When C$_{10}$H$_{10}$Br$_{2}$Cl$_{4}$CuN$_{2}$ (P$\bar{1}$) is calculated with r2SCAN+rVV10, the N 2p PDOS per atom integrated over occupied states is 3.2, the mean energy of the filled nitrogen 2p states measured from the valence band edge is -7.14 eV, the H 1s PDOS per atom integrated over occupied states is 0.6, the mean energy of the filled hydrogen 1s states measured from the valence band edge is -6.54 eV, the Cu 3d PDOS per atom integrated over occupied states is 9.3 and the mean energy of the filled copper 3d states measured from the valence band edge is -1.88 eV.
We ran r2SCAN meta-GGA on Sc$_{3}$Ag$_{4}$Ge$_{2}$Si$_{2}$ (Immm) and found that its Sc 3d PDOS per atom integrated over occupied states is 1.9, its occupied Sc 3d band center relative to the Fermi level is -2.04 eV, its Ag 4d PDOS per atom integrated over occupied states is 9.7, its occupied Ag 4d band center relative to the Fermi level is -5.90 eV, its Ge 4s PDOS per atom integrated over occupied states is 1.4 and its occupied Ge 4s band center relative to the Fermi level is -9.13 eV.
When BaNiSb$_{2}$ (Fmm2) is calculated with r2SCAN+rVV10, the Ba 5p PDOS per atom integrated over occupied states is 6.0, the occupied Ba 5p band center relative to the Fermi level is -13.52 eV, the Ni 3d PDOS per atom integrated over occupied states is 9.0, the occupied Ni 3d band center relative to the Fermi level is -1.84 eV, the Sb 5s PDOS per atom integrated over occupied states is 1.7 and the occupied Sb 5s band center relative to the Fermi level is -9.29 eV.
We ran r2SCAN meta-GGA on LaScGa (Pnma) and found that its La 5d PDOS per atom integrated over occupied states is 2.2, its occupied La 5d band center relative to the Fermi level is -1.44 eV, its La 4f PDOS per atom integrated over occupied states is 0.1, its occupied La 4f band center relative to the Fermi level is -1.00 eV, its Sc 3d PDOS per atom integrated over occupied states is 1.6 and its occupied Sc 3d band center relative to the Fermi level is -1.23 eV.
When SnS (I4/m) is calculated with r2SCAN+rVV10, the Sn 5s PDOS per atom integrated over occupied states is 1.8, the mean energy of the filled tin 5s states measured from the valence band edge is -5.64 eV, the Sn 5p PDOS per atom integrated over occupied states is 1.8, the S 3p PDOS per atom integrated over occupied states is 4.6 and the mean energy of the filled sulfur 3p states measured from the valence band edge is -3.02 eV.
When La$_{5}$Ir$_{2}$Au (I4/mcm) is calculated with r2SCAN meta-GGA, the Au 5d PDOS per atom integrated over occupied states is 9.6 and the occupied Au 5d band center relative to the Fermi level is -4.68 eV.
When CaInMo$_{2}$O$_{8}$ (I$\bar{4}$) is calculated with r2SCAN+U, the In 5s PDOS per atom integrated over occupied states is 0.6, the mean energy of the filled indium 5s states measured from the valence band edge is -6.72 eV, the In 5p PDOS per atom integrated over occupied states is 0.7, the mean energy of the filled indium 5p states measured from the valence band edge is -5.67 eV, the Mo 4d PDOS per atom integrated over occupied states is 3.4 and the mean energy of the filled molybdenum 4d states measured from the valence band edge is -5.65 eV.
When C$_{2}$H$_{10}$MgN$_{8}$O$_{4}$ (P2$_{1}$/c) is calculated with r2SCAN+rVV10, the H 1s PDOS per atom integrated over occupied states is 0.4 and the mean energy of the filled hydrogen 1s states measured from the valence band edge is -5.95 eV.